{"compound": "the aqueous oxidation of the Si-C bond of Si(OH)2F-CH2SiH3 (a cluster model of SiC or SiCO) by H2SO5", "system": "3 further explicit waters, etchant at 1 mol/L, its parts already together, multistep oxidation", "method": "ωB97M-V/C-PCM//B3LYP-D4", "remark": "this method missed its lab check; probably too high, as this functional overestimates saddles with a long O-O bond", "Gibbs energy of activation at 25 °C taken as the largest increase from the reactants or any preceding minimum [kJ mol⁻¹]": 147.5, "lg(k/s⁻¹) per bond from Eyring theory at 25 °C and c(preassociated etchant) = 1 mol/L": -13.0}